Simulation summary

Crystal & Space group & Case & Functional & Remark & Static dielectric constant \\
\hline
BeZn$_3$S$_4$ & No. 215 & +1.6% strain along the [001] axis, no transverse cell relaxation & LDA & - & 8.6 \\
LiCl$_2$ & No. 2 & - & r2SCAN & doubtful & 5.7 \\
InPS$_3$Se & No. 1 & ε_[001] = -3%, uniaxial & PBEsol & - & 10.3 \\
ordered Cs$_{1.25}$K$_{0.75}$S$_{0.5}$Se$_{0.5}$ & No. 8 & ε_[100] = +2.4%, uniaxial & r2SCAN & - & 6.8 \\